Calculated properties

compound; symmetry; case; theory; remark; result
MgLa₆In; Cm, no. 8; neutral interstitial La, 24-atom cell, from the pure elements; r2SCAN; doubtful: it includes the strain energy of another functional's geometry; formation energy 1.20 eV
ordered Ta₀.₅Nb₀.₅N; P-3m1, no. 164; -; PBE; -; cell volume per atom 10.9 Å3/atom
TaNbW₂Si₈; P-1, no. 2; -; r2SCAN; -; "density of states within about 0.4 eV of the Fermi energy 0.234 states/eV per atom; isotropic shear modulus μ (Hill approximation) 176.1 GPa; Young's modulus (Voigt–Reuss–Hill average) 411.9 GPa; alloy formation enthalpy from the C2/m parent compounds TaWSi₄ and NbWSi₄ -0.202 meV/atom; isotropic Poisson ratio (VRH) 0.170; aggregate compressional wave velocity VP 7.182 km/s"
wurtzite aluminum phosphide; -; (10-10) face, 16.7 Å film; PBE; -; E_vac − E_VBM 5.67 eV